Crystal	Theory	Remark	Result
cubic LaTe(100)/chalcopyrite CuBS₂(110)	r²SCAN+rVV10	this method failed a lab check: work of separation	work of separation 0.797 J/m²
zircon-type CaCrO₄(101)/orthorhombic LaYO₃(100), fit 2	r²SCAN+rVV10	-	work of separation 0.966 J/m²; shortest distance across 2.16 Å; interface dipole -1.54 eV